- RuRh (space group R-3m), (11-20) surface, 5.3 Å film: revPBE theoretical Eg 0.00 eV
- Mo1 Re1 S2 Te2 (space group Imm2), Cl_S (next to 2 Mo and 1 Re), 1 of 8 replaced: PET-MAD-S 1.6 (machine-learned potential) substitution energy 0.49 eV
- Hf1 Pd1 Si1 (space group Pnma), Sb_Si, 1 of 8 replaced: DFT-PBEsol (remark: doubtful: it includes the strain energy of another functional's geometry) substitution energy 1.46 eV
- ordered Al₀.₂₅In₀.₇₅P (space group P-43m): PBE+D3(BJ) (remark: doubtful: it includes the strain energy of another functional's geometry) E_mix (ref. AlP and InP, both F-43m) 8.969 meV atom⁻¹